Calculated properties

Sr2Os4GeP3 [Amm2]
functional: DFT-PBEsol
density of electronic states g(E) within roughly 0.2 eV on either side of the Fermi level: 0.384 states/eV per atom

Fe$_{2}$MnPd [Fm-3m]
functional: vdW-DF-cx
density of electronic states g(E) within roughly 0.2 eV on either side of the Fermi level: 1.499 states/eV per atom
average Fermi velocity: 1.716 10⁵ m/s
spin polarization near E$_{F}$: -4.96 %
max. atomic spin moment m$_{s}$: 2.650 μB

ZnSnS [P21/m], on the lattice of HgSnS
functional: DFT (LDA)
density of electronic states g(E) within roughly 0.2 eV on either side of the Fermi level: 0.252 states/eV per atom

AuIr$_{2}$Zr [P4/mmm]
functional: DFT-PBEsol
density of electronic states g(E) within roughly 0.2 eV on either side of the Fermi level: 0.741 states/eV per atom
average Fermi velocity: 3.454 10⁵ m/s

Nb5Pb [Cmmm], +2.4% shear strain between [001] and [100]
functional: OFR2
density of electronic states g(E) within roughly 0.2 eV on either side of the Fermi level: 0.845 states/eV per atom

Ge$_{4}$Pd$_{3}$Sr$_{2}$Zn [P-4m2], +1% [001] uniaxial strain
functional: WC
density of electronic states g(E) within roughly 0.2 eV on either side of the Fermi level: 0.458 states/eV per atom

Co$_{3}$Mn$_{4}$Ni [Amm2]
functional: DFT (r2SCAN)
remark: doubtful: a missing or small moment may come from starting with too little spin, or none
density of electronic states g(E) within roughly 0.2 eV on either side of the Fermi level: 0.966 states/eV per atom
Hill shear modulus: 63.20 GPa
Hill-averaged Young's modulus: 177.0 GPa

AgCu$_{4}$Ir [P3m1], +1% [11-20] uniaxial strain
functional: DFT-PBEsol
remark: doubtful: the average over energy may be far from the value at the Fermi level itself, and can even change the other way
density of electronic states g(E) within roughly 0.2 eV on either side of the Fermi level: 0.531 states/eV per atom

C$_{4}$HfSiV$_{2}$ [P3m1], at 16 GPa
functional: TM
density of electronic states g(E) within roughly 0.2 eV on either side of the Fermi level: 0.601 states/eV per atom

Ag$_{4}$ScSn [F-43m]
functional: LDA (VWN)
density of electronic states g(E) within roughly 0.2 eV on either side of the Fermi level: 0.672 states/eV per atom

CaRh3Ge2 [P6/mmm], -3% uniaxial strain along [0001], other dimensions held
functional: DFT (r2SCAN)
remark: doubtful: the k-mesh, or the interpolation on it, may be too coarse
density of electronic states g(E) within roughly 0.2 eV on either side of the Fermi level: 0.284 states/eV per atom

Nb2W3 [R-3m]
functional: DFT (r2SCAN)
density of electronic states g(E) within roughly 0.2 eV on either side of the Fermi level: 0.490 states/eV per atom

GePd$_{7}$ [Fm-3m], -1.2% biaxial strain parallel to (001)
functional: DFT (r2SCAN)
density of electronic states g(E) within roughly 0.2 eV on either side of the Fermi level: 1.215 states/eV per atom
E$_{strain}$: 1.652 meV per atom
average of the two in-plane principal stresses (tension taken as positive): -1.550 GPa

Al$_{4}$Cu$_{2}$Ir [Cmmm], at 6 GPa
functional: DFT-PBEsol
density of electronic states g(E) within roughly 0.2 eV on either side of the Fermi level: 0.238 states/eV per atom

Fe$_{3}$In$_{2}$Ti [P4/mmm]
functional: DFT-PBEsol
remark: doubtful
density of electronic states g(E) within roughly 0.2 eV on either side of the Fermi level: 1.230 states/eV per atom

CoFe$_{2}$Ni$_{2}$Pd$_{3}$ [R3m], at 6 GPa
functional: DFT-PBEsol
density of electronic states g(E) within roughly 0.2 eV on either side of the Fermi level: 0.982 states/eV per atom
spin polarization near E$_{F}$: -56.90 %
max. atomic spin moment m$_{s}$: 2.779 μB

Se$_{6}$TaTiZr [P3m1], +1.5% biaxial strain parallel to (0001)
functional: GAM
density of electronic states g(E) within roughly 0.2 eV on either side of the Fermi level: 0.430 states/eV per atom

AgSc$_{2}$Zn [Cmcm]
functional: OFR2
density of electronic states g(E) within roughly 0.2 eV on either side of the Fermi level: 0.741 states/eV per atom

TaV$_{7}$ [I4/mmm], at 12 GPa
functional: hybrid DFT (HSE06)
density of electronic states g(E) within roughly 0.2 eV on either side of the Fermi level: 1.181 states/eV per atom

NaCl-type gallium(II) telluride, +0.75% [001] uniaxial strain
functional: rSCAN
density of electronic states g(E) within roughly 0.2 eV on either side of the Fermi level: 0.394 states/eV per atom
average Fermi velocity: 11.41 10⁵ m/s
E$_{strain}$: 0.155 meV per atom
uniaxial tensile stress (negative in compression): 0.431 GPa

Eu$_{2}$H$_{6}$Zn [P-3m1]
functional: PBEsol+U+SOC
density of electronic states g(E) within roughly 0.2 eV on either side of the Fermi level: 0.008 states/eV per atom
max. atomic spin moment m$_{s}$: 6.690 μB
largest single-atom μ$_{orb}$ (magnitude): 0.036 μB

FePt4Ni2Pd [Pm], on the lattice of FeCo4Ni2Pd
functional: MGGAC
density of electronic states g(E) within roughly 0.2 eV on either side of the Fermi level: 0.647 states/eV per atom
spin polarization near E$_{F}$: -42.16 %
max. atomic spin moment m$_{s}$: 3.081 μB

C15 Co$_{2}$Nb
functional: MS2
density of electronic states g(E) within roughly 0.2 eV on either side of the Fermi level: 1.411 states/eV per atom

CoFe$_{5}$Ni$_{2}$ [I4/mmm], -2% biaxial strain parallel to (001)
functional: DFT-PBEsol
density of electronic states g(E) within roughly 0.2 eV on either side of the Fermi level: 0.866 states/eV per atom
spin polarization near E$_{F}$: -26.04 %
max. atomic spin moment m$_{s}$: 2.536 μB
average of the two in-plane principal stresses (tension taken as positive): -6.776 GPa

FeB-type MnB [Pnma]
functional: SCAN
density of electronic states g(E) within roughly 0.2 eV on either side of the Fermi level: 0.211 states/eV per atom
spin polarization near E$_{F}$: -29.41 %
max. atomic spin moment m$_{s}$: 2.280 μB

As$_{2}$La$_{4}$SSe$_{2}$ [C2/m], +1% [010] uniaxial strain
functional: hybrid DFT (HSE06)
density of electronic states g(E) within roughly 0.2 eV on either side of the Fermi level: 0.195 states/eV per atom

Cu2HgPbS2Se2 [Fmm2]
functional: DFT-PBEsol
density of electronic states g(E) within roughly 0.2 eV on either side of the Fermi level: 0.296 states/eV per atom

Ti4AlGa [Cmmm], on the lattice of V4AlGa
functional: DFT-PBEsol
density of electronic states g(E) within roughly 0.2 eV on either side of the Fermi level: 1.017 states/eV per atom

LaPbRuSi [P2$_{1}$/m]
functional: DFT (r2SCAN)
density of electronic states g(E) within roughly 0.2 eV on either side of the Fermi level: 0.388 states/eV per atom

Ir$_{3}$Rh$_{5}$ [P4/mmm]
functional: r2SCAN+rVV10
density of electronic states g(E) within roughly 0.2 eV on either side of the Fermi level: 1.071 states/eV per atom

Pt2Au3 [R-3m], at 2 GPa
functional: WC
density of electronic states g(E) within roughly 0.2 eV on either side of the Fermi level: 0.461 states/eV per atom

AlMoNiTa [F-43m]
functional: DFT (LDA)
density of electronic states g(E) within roughly 0.2 eV on either side of the Fermi level: 0.521 states/eV per atom
average Fermi velocity: 2.357 10⁵ m/s